Al₂Se₃S₂ (Cm) (under uniaxial strain of +2% in the [010] direction) was studied in r2SCAN meta-GGA, where its electron effective mass equals 0.68 m_e.
When Kr (solid, Fm-3m) is measured, the electron mass is 0.5 m_e (from Wannier series of methyl iodide impurity, impurity absorption spectra). Kr (P6₃/mmc) was studied in DFT-LDA, where its electron effective mass equals 0.39 m_e.
Within DFT (PBEsol), BeCdGe₂P₄ (I4̄) is found to have an electron effective mass of 0.25 m_e.
CaAl₂As₂ (R3̄m) was studied in r2SCAN-L, where its electron effective mass equals 0.36 m_e.
InAl₃SbAs₃ (P3m1) (biaxially strained by -2% in the (0001) plane) was studied in DFT (PBEsol), where its electron effective mass equals 0.08 m_e.
Experimentally, Nb2O5 (α) has an electron mass of 4 m_e (oxygen-deficient, n-type, Seebeck effect). Nb₂O₅ (C2/m) ([100]–[010] shear strain: +3.38%) was studied in rSCAN, where its electron effective mass equals 0.75 m_e.
Be₂Sn₂P₃As (C2) was studied in rVV10, where its electron effective mass equals 0.32 m_e.
Within TASK, CH3F (P21/c) (at 2 GPa) (remark: doubtful: the cells may differ in a second way, such as a distortion that only some of them made, so their differences needn't come from the stated change) is found to have an electron effective mass of 1.23 m_e.
Within DFT (PBEsol), RbHg₂GaTe₄ (I222) is found to have an electron effective mass of 0.19 m_e.
Within DFT (PBEsol), In3GaP4 (Amm2) is found to have an electron effective mass of 0.06 m_e.
Within vdW-DF-cx, anti-Ruddlesden–Popper Ca₄As₂O (biaxially strained by -1.5% in the (100) plane) is found to have an electron effective mass of 0.26 m_e.
Within rVV10, C₁₆H₈Se₃ (P2₁2₁2₁) (at the lattice parameters of C₁₆H₈S₃) is found to have an electron effective mass of 2.63 m_e.
Within mBJ, BaCdGeS₄ (P2₁/m) is found to have an electron effective mass of 0.74 m_e.
CS₂ (P4₂/mnm) ((001) in-plane biaxial strain of +2.25%, no out-of-plane cell relaxation) was studied in vdW-DF, where its electron effective mass equals 1.77 m_e.
Within r2SCAN meta-GGA, CdHg₃MgSe₅ (C222₁) is found to have an electron effective mass of 0.04 m_e.
Within DFT (PBEsol), SnPb₂TeO₄Br₂ (Amm2) ((100) in-plane biaxial strain of +2.4%, no out-of-plane cell relaxation) is found to have an electron effective mass of 0.33 m_e.
Within DFT (PBEsol), LaLuSc₂Se₆ (P3m1) (under uniaxial strain of -1.5% in the [11̄00] direction) (remark: doubtful) is found to have an electron effective mass of 0.47 m_e.
S (Cmcm) was studied in HSE06+D3, where its electron effective mass equals 0.37 m_e.
Within BLYP, NaInHfF₆ (P312) is found to have an electron effective mass of 0.74 m_e.
Mg2HgCdTe4 (P3m1) was studied in mBEEF, where its electron effective mass equals 0.09 m_e.
Within GLLB-SC, CTe₂ (Pbcn) (remark: doubtful) is found to have an electron effective mass of 0.82 m_e.
Within vdW-DF-C09, C2H12Ga2N2 (P21/c) (at 4 GPa) is found to have an electron effective mass of 1.40 m_e.
Within DFT (PBEsol), In₄Al₃N₇ (R3m) is found to have an electron effective mass of 0.17 m_e.
Within r2SCAN+D3(BJ), C₂N₂ (Pbca) (under an applied pressure of 2 GPa) is found to have an electron effective mass of 1.70 m_e.
Sc₂BiSbSe₆ (Cm) ([001]–[010] shear strain: +1.5%) was studied in rVV10, where its electron effective mass equals 0.42 m_e.
CsNaBr₂ (P4/nmm) (at the lattice parameters of CsAgBr₂) was studied in mTASK, where its electron effective mass equals 0.61 m_e.
CaZrN₂O₈ (P3̄) was studied in HSE06 hybrid DFT (remark: doubtful), where its electron effective mass equals 4.17 m_e.
Within HSE06 hybrid DFT, AgAlS₂ (P3m1) ([11̄00]–[0001] shear strain: +1.5%) is found to have an electron effective mass of 0.22 m_e.
LuHI₂ (P6₃/mmc) was studied in rev-vdW-DF2, where its electron effective mass equals 0.60 m_e.
Within DFT-LDA, CaB₂F₈ (P3̄m1) (biaxially strained by -0.8% in the (0001) plane) (remark: doubtful: it relaxed to a cell whose proportions differ from the given one's by over 8%) is found to have an electron effective mass of 1.05 m_e.
Within HSE06 hybrid DFT, CsInCdCl₆ (P312) is found to have an electron effective mass of 0.61 m_e.
Si2N2O (Cmc21) was studied in LAK, where its electron effective mass equals 0.48 m_e.